Calculated properties

Fe$_3$GeH (#221) was studied in DFT (r2SCAN), where its shear modulus equals 70 GPa and its Young's modulus equals 181 GPa.
Within r²SCAN+U, Cs4Cu4MgCoScF24 (P2/m) is found to have a shear modulus of 21 GPa and a Young's modulus of 55 GPa.
Within r²SCAN+U+rVV10, Fe$_3$SI$_4$ (#1) is found to have a shear modulus of 6 GPa and a Young's modulus of 16 GPa.
Within r²SCAN+rVV10, SrCd$_2$Sb$_2$ (#164) is found to have a shear modulus of 21 GPa and a Young's modulus of 55 GPa.
Within r²SCAN+U, Fe2Ga2VO8 (P21/m) is found to have a shear modulus of 72 GPa and a Young's modulus of 189 GPa.
Within r²SCAN+U, CuO$_2$ (#58) is found to have a shear modulus of 48 GPa and a Young's modulus of 128 GPa.
SrCo$_3$(P$_2$O$_7$)$_2$ (#14) was studied in r²SCAN+U, where its shear modulus equals 49 GPa and its Young's modulus equals 127 GPa.
K$_2$CuCo$_2$(SH)S$_3$ (#39) was studied in DFT (r2SCAN), where its shear modulus equals 18 GPa and its Young's modulus equals 46 GPa.
Within r²SCAN+U, KLaV$_2$O$_6$ (#5) is found to have a shear modulus of 95 GPa and a Young's modulus of 242 GPa.
Y2Cu2O5 (Pmmn) was studied in r²SCAN+U, where its shear modulus equals 51 GPa and its Young's modulus equals 134 GPa.
Within DFT (r2SCAN), CrAlSi2 (Cmcm) is found to have a shear modulus of 85 GPa and a Young's modulus of 212 GPa.
LiIn$_4$GeBi$_3$ (#215) was studied in r²SCAN+rVV10, where its shear modulus equals 20 GPa and its Young's modulus equals 52 GPa.
Ba4As2Te (Cc) was studied in r²SCAN+rVV10, where its shear modulus equals 20 GPa and its Young's modulus equals 50 GPa.
Cs8CrO5(N3)3F (P1) was studied in r²SCAN+rVV10, where its shear modulus equals 6 GPa and its Young's modulus equals 16 GPa.
Cr2UO6 (P42/mnm) was studied in r²SCAN+U, where its shear modulus equals 85 GPa and its Young's modulus equals 222 GPa.
TiMo$_6$S$_8$ (#148) was studied in DFT (r2SCAN), where its shear modulus equals 36 GPa and its Young's modulus equals 94 GPa.
Ti$_3$O$_5$ (#36) was studied in r²SCAN+U, where its shear modulus equals 64 GPa and its Young's modulus equals 172 GPa.
Within r²SCAN+U, V2SiO4 (Fd-3m) is found to have a shear modulus of 109 GPa and a Young's modulus of 278 GPa.
Within DFT (r2SCAN), RbSrSi2NH6F22 (P1) is found to have a shear modulus of 5 GPa and a Young's modulus of 14 GPa.
Within r²SCAN+U+rVV10, ZnMn$_2$MoO$_6$ (#146) is found to have a shear modulus of 34 GPa and a Young's modulus of 90 GPa.
Within r²SCAN+U, FeVO4 (Cmcm) is found to have a shear modulus of 57 GPa and a Young's modulus of 143 GPa.
Sc$_4$NbB$_4$O$_3$ (#164) was studied in DFT (r2SCAN), where its shear modulus equals 163 GPa and its Young's modulus equals 388 GPa.
Within DFT (PBEsol), Ti$_3$OsIr (#12) is found to have a shear modulus of 101 GPa and a Young's modulus of 265 GPa.
Within DFT (r2SCAN), Fe$_3$IrO$_6$ (#148) is found to have a shear modulus of 60 GPa and a Young's modulus of 165 GPa.